Calculated properties

| Crystal | System | Functional | Shortest O-C bond length between adsorbate and surface [angstrom] |
|---|---|---|---|
| atomic O adsorbed on bare diamond(100), with symmetric dimers (2×1) | adsorbate density 0.99 nm^-2 | r²SCAN+rVV10 | 1.43 |